Calculated properties

Within LAK, TiNi15Al4 (P4/mmm) (+1.5% biaxial strain in the (110) plane) is found to have an elastic strain energy of 6.089 meV/atom and a ⟨σ∥⟩ (tension positive) of 5.134 GPa.
TiNbSi2 (Immm) (-3.6% uniaxial deformation along [010]) was studied in GGA-PBEsol, where its longest Nb bond length in the first coordination shell equals 2.858 Å and its average transverse strain equals 0.919 %.
CaSrTi2O6 (P4/mmm) was studied in GGA-PBEsol, where its E_form equals -3.20 eV per atom.
Within GGA-PBE, ordered Ta0.25Nb0.75P (Cc) (Cc atomic arrangement with 50% mixed pairs) is found to have a relative energy E_rel (reference: C2 ordering) of 0.115 meV/atom.
Within PET-OMAD-S (machine-learned potential), Sr3Hf2SnO9 (P-3m1) (+1.6% biaxial strain in the (0001) plane, other dimensions held) is found to have an elastic strain energy of 8.019 meV/atom and a ⟨σ∥⟩ (tension positive) of 5.675 GPa.
Within GGA-PBEsol, SnGeSiCO8 (Imm2) is found to have a calculated Eg of 2.08 eV.
Within AM05, AuBNCl (P3m1) is found to have an average Fermi velocity of 1.798 10⁵ m/s.
Within GGA-PBEsol, Ba3Au2O6 (I4/mmm) is found to have a near-Fermi-level density of states (DOS, window half-width ≈ 0.4 eV) of 0.440 states/eV per atom.
Ti6IrAu (Pm-3) was studied in LDA (remark: doubtful: it includes the strain energy of another functional's geometry), where its E_form equals -0.51 eV per atom.
half-Heusler TiCoSb (external pressure of 6 GPa) was studied in GW (G0W0@PBE), where its calculated Eg equals 1.46 eV.
Within GGA-PBEsol, BAl3As4 (Amm2) is found to have a volume of 20.5 Å³ per atom.
Within GGA-PBE, Na3ZnYSe4 (P-43m) (remark: without LO-TO splitting) is found to have a maximum zone-center phonon frequency (no LO-TO splitting) of 253 cm^-1.